Q: What does r2SCAN+U give for MnLiNaCl6 in P312, no. 149?
A: The Mn atomic magnetic moment μ(Mn) is 3.18 Bohr magnetons and the Cl atomic magnetic moment μ(Cl) is -0.06 Bohr magnetons.

Q: What does r2SCAN+rVV10 give for InBi3Tl4S8 in R-3m, no. 166?
A: The E_above_hull is 12 meV atom⁻¹, the cohesive energy (E_coh) is 3.31 eV/atom, the mass per unit volume is 7.23 g/cc and the formation energy with SOC is -0.444 eV/atom.

Task: estimate the r2SCAN result for YCeLi2Se4 in P2/m, no. 10.
Answer: zz component of the Y electric-field-gradient tensor in its principal axis system 0.93 ×10²¹ V/m² and EFG asymmetry parameter η at the Y site 0.43

Q: What does r2SCAN give for V2Pd8Cu in Immm?
A: The average volume per atom is 14.8 Å^3/atom.

Q: What does r2SCAN shifted to the HSE06 gap give for BiTlF4 in P21/m, no. 11?
A: The 589 nm refractive index for polarization 25° off the c-axis is 1.89, the n (λ = 589 nm, E at 32° to a) is 1.97 and the b-axis refractive index at 589 nm is 2.01.

Task: estimate the r2SCAN result for IrWB4 in P-6m2, no. 187.
Answer: bulk modulus B_0 316 GPa

Q: What does r2SCAN give for AuNi4La2Ge3 in P-4m2, no. 115?
A: The reflectance at a wavelength of 450 nm is 42 %, the reflectance at a wavelength of 550 nm is 53 %, the reflectance at a wavelength of 633 nm is 58 % and the reflectance at a wavelength of 650 nm is 58 %.

Q: What does r2SCAN give for MgZr2Rh2 in Immm?
A: The Zr NQCC (absolute value) is 2.17 MHz, the highest zero-field quadrupole resonance frequency of the Zr nuclei is 0.620 MHz, the zz component of the Rh electric-field-gradient tensor in its principal axis system is 11.1 ×10²¹ V/m² and the EFG asymmetry parameter η at the Rh site is 0.52.

Task: estimate the r2SCAN result for K2Be(SeO4)2·2H2O in P21/c.
Answer: r2SCAN band gap without spin-orbit coupling 4.71 eV

Q: What does r2SCAN give for Ga12Pt6Sr in R-3m, no. 166?
A: The bare conduction-electron plasma energy E_p is 2.14 eV, the lowest-energy plasmon is 15.26 eV, the solar absorptivity of the opaque material is 41 %, the VLT (10 nm film) is 16 %, the spectral width of the indefinite-permittivity range is 0.00 eV and the mean imaginary dielectric constant ε₂ due to interband transitions at wavelengths of 800 to 2500 nm is 36.

Task: estimate the r2SCAN result for TbCuW2O8 in P-1.
Answer: W–O nearest-neighbor distance 1.75 Å, Cu–O nearest-neighbor distance 1.94 Å and Tb–O nearest-neighbor distance 2.26 Å

Q: What does r2SCAN give for V4Si2C in Pbam?
A: The zz component of the Si electric-field-gradient tensor in its principal axis system is -4.40 ×10²¹ V/m², the EFG asymmetry parameter η at the Si site is 0.53, the zz component of the C electric-field-gradient tensor in its principal axis system is 0.19 ×10²¹ V/m² and the EFG asymmetry parameter η at the C site is 0.75.

Task: estimate the r2SCAN+rVV10 result for MgEuBaTe3 in Cmcm, no. 63.
Answer: occupation n_5p per Ba atom 6.0, Ba 5p-band center vs. E_F (occupied states) -14.72 eV, occupation n_5d per Eu atom 1.5, occupation n_4f per Eu atom 7.0, Eu 4f-band center vs. E_F (occupied states) -0.15 eV and occupation n_5s per Te atom 1.8

Q: What does r2SCAN give for CoFe7N2 in Fm-3m, no. 225?
A: The magnetic moment is 2.09 μ_B/atom.

Task: estimate the r2SCAN+rVV10 result for Bi3Sr2 in Pnna, no. 52.
Answer: plasma frequency ω_p 2.86 eV, √⟨v_F²⟩ 6.60 ×10⁵ m/s, ρ_0 × λ 41.3 ×10⁻¹⁶ Ω m², min. plasma freq. 1.40 eV, ħω_p (max) 3.42 eV and ρ × λ (best axis) 29.3 ×10⁻¹⁶ Ω m²

Task: estimate the r2SCAN result for PtCo3Sc2 in P63/mmc, no. 194.
Answer: magnetic moment 0.58 μ_B/atom